Simulation summary

According to LAK on r²SCAN geometries, an O atom (bonded to 1 In and 2 Ga; 3.24 Å from the defect) at an O vacancy (charge 0; the missing O was bonded to 2 In and 2 Ga; nearest metals Ga at 1.8 Å, In at 1.9 Å, Ga at 2.4 Å, In at 2.6 Å and Ga at 3.4 Å) in amorphous InGaZnO4 of low density (5.53 g/cm³) (remark: such values missed their lab check; a learned potential made the glass) has a quadrupole coupling C_Q of ¹⁷O of 5.53 MHz.
According to LAK on r²SCAN geometries, an O atom (bonded to 3 In and 1 Ga at 1.92 to 2.42 Å) in a-InGaO (In:Ga = 2:1) (defect-free, quenched sample 7) (remark: such values missed their lab check; a learned potential made the glass; the sign means little, as η is near 1) has a quadrupole coupling C_Q of ¹⁷O of 1.95 MHz.
According to HSE06 on r²SCAN geometries, an O atom (bonded to 1 Ga and 3 Zn; 3.36 Å from the defect) at an O vacancy (charge +2; the missing O was bonded to 1 Ga and 2 Zn; nearest metals Zn at 1.9 Å, Ga at 2.4 Å, Zn at 2.4 Å, Ga at 2.7 Å and Zn at 2.8 Å) in a-GaZnO (Ga:Zn = 1:1) (remark: such values missed their lab check; a learned potential made the glass) has a quadrupole coupling C_Q of ¹⁷O of -1.38 MHz.
At the HSE06 on r²SCAN geometries level, an O atom (bonded to 2 Ga and 1 Zn; 3.85 Å from the defect) (the lower in coupling of 2 such) at interstitial H (charge +1; as a hydroxyl; nearest metals Zn at 2.4 Å, Zn at 2.5 Å, Ga at 2.6 Å, Zn at 2.7 Å and Ga at 3.0 Å) in amorphous Ga-Zn oxide (Ga:Zn = 2:1) (remark: such values missed their lab check; a learned potential made the glass; includes a lasting rearrangement of the glass; the sign means little, as η is near 1) shows a quadrupole coupling C_Q of ¹⁷O of -3.07 MHz.
At the HSE06 on r²SCAN geometries level, an O atom (bonded to 4 In; 3.73 Å from the defect) at interstitial H (charge -1; as a hydroxyl; nearest metals Ga at 2.3 Å, In at 2.7 Å, In at 2.8 Å, In at 2.9 Å and In at 3.1 Å) in a-InGaO (In:Ga = 3:1) (remark: such values missed their lab check; a learned potential made the glass; metals trap two of the electrons, and in HSE06 such forms are almost never as stable as charge +1; includes a lasting rearrangement of the glass) shows a quadrupole coupling C_Q of ¹⁷O of 1.52 MHz.
According to LAK on r²SCAN geometries, an O atom (bonded to 1 In and 3 Zn; 2.51 Å from the defect) at interstitial H (charge -1; as H on metal; nearest metals Zn at 1.6 Å, Zn at 1.7 Å, In at 2.8 Å, Zn at 2.8 Å and Zn at 3.3 Å) in a-InZnO (In:Zn = 1:2) (remark: such values missed their lab check; a learned potential made the glass; usually not the lowest form at this charge) has a quadrupole coupling C_Q of ¹⁷O of -1.41 MHz.
At the HSE06 on r²SCAN geometries level, an O atom (bonded to 1 In, 2 Ga and 1 Zn; 3.27 Å from the defect) at interstitial H (charge -1; as a hydroxyl; nearest metals Zn at 2.4 Å, Ga at 2.4 Å, Ga at 2.4 Å, Ga at 2.5 Å and Ga at 2.7 Å) in a-In–Ga–Zn–O with cation ratio In:Ga:Zn = 1:4:1 (remark: such values missed their lab check; a learned potential made the glass; metals trap two of the electrons, and in HSE06 such forms are almost never as stable as charge +1; includes a lasting rearrangement of the glass) shows a quadrupole coupling C_Q of ¹⁷O of -1.88 MHz.
According to HSE06 on r²SCAN geometries, an O atom (bonded to 1 In and 2 Ga; 2.95 Å from the defect) at an O vacancy with one H 3.9 Å away (charge -1; as H on metal; the missing O was bonded to 1 In, 2 Ga and 1 Zn; the metals nearest to the vacant site are Zn at 1.5 Å, Ga at 1.8 Å, Ga at 2.1 Å, Zn at 2.6 Å and In at 3.6 Å) in a-In–Ga–Zn–O with cation ratio In:Ga:Zn = 2:3:1 (remark: such values missed their lab check; a learned potential made the glass; metals trap two of the electrons, and in HSE06 such forms are almost never as stable as charge +1) has a quadrupole coupling C_Q of ¹⁷O of 3.35 MHz.
According to LAK on r²SCAN geometries, an O atom (bonded to 3 Ga at 1.83 to 2.02 Å) in a-InGaO (In:Ga = 1:5) (defect-free, quenched sample 6) (remark: such values missed their lab check; a learned potential made the glass) has a quadrupole coupling C_Q of ¹⁷O of 3.89 MHz.
At the LAK on r²SCAN geometries level, an O atom (bonded to 3 In at 2.01 to 2.11 Å) in amorphous In-Ga-Zn oxide (In:Ga:Zn = 3:2:1) (defect-free, quenched sample 4) (remark: such values missed their lab check; a learned potential made the glass) shows a quadrupole coupling C_Q of ¹⁷O of 4.09 MHz.
At the LAK on r²SCAN geometries level, an O atom (bonded to 2 Ga and 1 Zn; 2.83 Å from the defect) at an O vacancy holding one H (charge -1; as H on metal; the missing O was bonded to 1 Ga and 3 Zn; nearest metals Zn at 1.8 Å, Zn at 1.9 Å, Zn at 1.9 Å, Ga at 2.3 Å and Zn at 3.2 Å) in amorphous Ga-Zn oxide (Ga:Zn = 1:2) (remark: such values missed their lab check; a learned potential made the glass; metals trap two of the electrons, and in HSE06 such forms are almost never as stable as charge +1) shows a quadrupole coupling C_Q of ¹⁷O of 4.63 MHz.
At the DFT (r2SCAN) level, an O atom (bonded to 2 Ga and 1 Zn; 3.27 Å from the defect) at an O vacancy (charge +2; the missing O was bonded to 3 Ga; nearest metals Ga at 2.6 Å, Ga at 2.7 Å, Ga at 2.8 Å, Ga at 3.0 Å and Ga at 3.4 Å) in a-GaZnO (Ga:Zn = 5:1) (remark: such values missed their lab check; a learned potential made the glass; the sign means little, as η is near 1) shows a quadrupole coupling C_Q of ¹⁷O of -5.54 MHz and a field-gradient asymmetry η of 0.98.